Calculated properties

PtIn2 intermetallic (#225) by DFT (PBEsol) => K0 110 GPa